Compound	Space group	System	Functional	Remark	Volume [Å³ per atom]
HfSn2	Cmcm	-	TM	-	21.9
MnHgSeTe	P3m1	-	HSE06	not the ground state	30.9
ordered GaP0.5As0.25Sb0.25	P-42m	-	MS2	-	23.1
YZrZn2	Fm-3m	-	WC	-	19.5
Co2PtNi	I4/mmm	-	r2SCAN	-	12.0
TiW2	I4/mmm	-	r2SCAN	-	15.9
SnSiO4	I-4	at 10 GPa	PET-MAD-S 1.6 (machine-learned potential)	-	12.1
Cs2NaZnF6	Fm-3m	-	PBEsol	-	16.4